Calculated properties

PET-OMat-S (machine-learned potential) predicts that rhombohedral CoPd5 (R32, #155) has a formation enthalpy of 0.0 eV atom⁻¹.
PET-MAD-S 1.6 (machine-learned potential) predicts that Sn3Bi2Se6 (P-31m) has a formation enthalpy of -0.4 eV atom⁻¹.
r²SCAN gives cubic CoNi7 (Fm-3m, #225) a formation enthalpy of 0.0 eV atom⁻¹.
DFT-LDA predicts that monoclinic AlCuSe3Zn (Cm, #8) (remark: doubtful: it includes the strain energy of another functional's geometry) has a formation enthalpy of -0.6 eV atom⁻¹.
HSE06+D3(BJ) predicts that monoclinic C10Cl4N4S4 (P2_1/c, #14) (remark: doubtful: it includes the strain energy of another functional's geometry) has a formation enthalpy of 0.1 eV atom⁻¹.
PET-OMAD-S (machine-learned potential) gives trigonal Bi2Pb2S5 (P-3m1, #164) (P-3m1 chemical order, 0% hetero-pairs) (remark: doubtful: it includes the strain energy of another functional's geometry) a formation enthalpy of -0.3 eV atom⁻¹.
r²SCAN predicts that orthorhombic Ba2Fe3O5 (Immm, #71) has a formation enthalpy of -1.9 eV atom⁻¹.
HSE gives monoclinic LaLuO3 (P2/c, #13) (remark: doubtful: it includes the strain energy of another functional's geometry) a formation enthalpy of -3.5 eV atom⁻¹.
PET-OMat-S (machine-learned potential) predicts that tetragonal As2GeZn (P-4m2, #115) has a formation enthalpy of -0.1 eV atom⁻¹. In experiments on As2GeZn (I-42d), the formation enthalpy is -73.2 kJ/mol, or -0.19 eV/atom.
DFT-LDA predicts that Ca3Sc3Si2TaO14 (P321) (remark: doubtful: it includes the strain energy of another functional's geometry) has a formation enthalpy of -3.6 eV atom⁻¹.
PET-MAD-S 1.6 (machine-learned potential) gives Ba2Au2STeF2 (P4mm) a formation enthalpy of -2.1 eV atom⁻¹.
SCAN+rVV10 gives tetragonal Ag2Pd5Sb (I4/mmm, #139) (remark: doubtful: it includes the strain energy of another functional's geometry) a formation enthalpy of -0.2 eV atom⁻¹.
r²SCAN gives SiSb4S7 (P-3m1) (remark: doubtful: it includes the strain energy of another functional's geometry) a formation enthalpy of -0.2 eV atom⁻¹.
RPA@r2SCAN predicts that cubic RhSn2 (Fm-3m, #225) has a formation enthalpy of -0.4 eV atom⁻¹.
RPA@r2SCAN predicts that rhombohedral As2PbSn (R3m, #160) (remark: doubtful: it includes the strain energy of another functional's geometry) has a formation enthalpy of 0.1 eV atom⁻¹.
optB88-vdW gives trigonal PdSnTi6 (P-3, #147) (remark: doubtful: it includes the strain energy of another functional's geometry) a formation enthalpy of -0.3 eV atom⁻¹.